r2SCAN predicts that a Zn atom (bonded to 5 O; 3.93 Å from the defect) at an O vacancy (charge 0; the missing O was bonded to 1 In, 1 Ga and 2 Zn; nearest metals Ga at 1.8 Å, In at 2.3 Å, Zn at 2.5 Å, Zn at 2.5 Å and Zn at 3.2 Å) in amorphous InGaZnO4 (remark: not checked against measurements; a learned potential made the glass; with the core hole its sign may differ) has an initial-state Zn 1s binding-energy shift (relative to its element's mean in the defect-free film) of -0.32 eV and an initial-state Zn 1s binding-energy shift (relative to the same atom without the defect) of 0.16 eV.